Computed values

According to WC, LuYAl₂O₆ (space group P4/mmm, #123) (at 8 GPa) has an effective mass of electrons of 0.44 m0.
At the RPBE level, Ta<sub>2</sub>O<sub>5</sub> (space group No. 25) shows an effective mass of electrons of 0.57 m0.
At the r2SCAN meta-GGA level, Ag<sub>3</sub>PS<sub>4</sub> (space group No. 31) ((001) plane strained biaxially by +3.6%, remaining dimensions unchanged) shows an effective mass of electrons of 0.23 m0.
At the AM05 level, Sr<sub>2</sub>CaTi<sub>3</sub>O<sub>9</sub> (space group No. 123) (under an applied pressure of 1.5 GPa) shows an effective mass of electrons of 0.52 m0.
At the GGA-PBE level, InAl3As4 (space group P-43m) (+2.25% uniaxial strain along [001]) shows an effective mass of electrons of 0.08 m0.
At the PBE+D3(BJ) level, AgAuF<sub>4</sub> (space group No. 140) shows an effective mass of electrons of 1.53 m0.
According to r2SCAN meta-GGA, PbH<sub>2</sub> (space group No. 92) has an effective mass of electrons of 0.42 m0.
According to GGA-PBEsol, AlNbO4 (space group P-4m2) (remark: doubtful) has an effective mass of electrons of 0.70 m0.
According to vdW-DF-cx, GaAlB2N4 (space group Amm2) has an effective mass of electrons of 0.47 m0.
According to GLLB-SC, ordered W<sub>0.75</sub>Mo<sub>0.25</sub>Se<sub>2</sub> (space group No. 25) (under an applied pressure of 3 GPa) (remark: doubtful) has an effective mass of electrons of 0.68 m0.
According to PBE+D3(BJ), WMoSe<sub>2</sub>Te<sub>2</sub> (space group No. 187) has an effective mass of electrons of 0.70 m0.
At the DFT-LDA level, defect chalcopyrite CdIn<sub>2</sub>Te<sub>4</sub> (+1.6% axial strain in the [001] direction) shows an effective mass of electrons of 0.08 m0. In the lab, unstrained CdIn2Te4 (I-4) shows an electron mass of 0.15 m_e (approximate, nearly independent of composition across the CdIn2Se4-CdIn2Te4 alloys, thermoelectric power).